Simulation summary

Compound & Space group & System & Theory & Remark & Result \\
\hline
EtCOOH adsorbed on bare NiSi(010), in the setting Pnma, whose b is the shortest axis & - & coverage 0.89 per nm², intact & r²SCAN+rVV10 & the thin slab distorts; the surface is metastable, as it has a lower form; at best metastable, as a reacted form is lower in r2SCAN+rVV10; a bond of the surface opens & adsorption-induced deformation energy of the surface 0.25 eV; adsorbate preparation energy 3.17 eV; interaction energy of the deformed adsorbate and surface -5.42 eV; nonlocal dispersion contribution to the adsorption energy -0.44 eV \\
otherwise H-covered Si(001)-2×1 & - & band of the antisymmetric B-Cl stretch of Cl bonded to B (one mode per cell) at the reacting site after the step BCl3(g) → BCl2* + Cl* (at the two atoms of one dimer (bare Si and bare Si)), 2.4 nm² cell & rev-vdW-DF2 & not checked against measurements; the product may have lower forms & out-of-plane IR intensity per cell 23 km/mol \\
ZnInGaO$_{4}$ & R3m, No. 160 & In-site Mg, ordered model, charge -1, no free-carrier scattering, 1e20 defects/cm³, averaged over directions & r²SCAN + T-matrix and Boltzmann transport & this method missed its lab check on dopants that give free carriers; the defect's scattering is probably a little low; the real, disordered material conducts heat much less well & k$_{L}$ (T = 200 K) 38.2 W m⁻¹ K⁻¹; k$_{L}$ (T = 400 K) 16.2 W m⁻¹ K⁻¹; k$_{L}$ (T = 600 K) 10.4 W m⁻¹ K⁻¹ \\
amorphous phase of In-Ga-Zn-O with 1:1:2 cation stoichiometry & - & O atom (bonded to 1 In, 1 Ga and 2 Zn; 3.13 Å from the defect) at an O vacancy (charge 0; the missing O was bonded to 1 Ga and 2 Zn; nearest metals Ga at 1.5 Å, Zn at 1.6 Å, Zn at 2.0 Å, Zn at 3.5 Å and Zn at 3.6 Å) & LAK on r²SCAN geometries & such values missed their lab check; a learned potential made the glass & oxygen-17 quadrupolar coupling C_Q 3.86 MHz \\